DFT results

PW91 run on hexagonal close-packed Ru(10-10) surface, 14.0 Å thick film finished: density of electronic states g(E) within roughly 0.2 eV on either side of the Fermi level = 1.236 states/eV per atom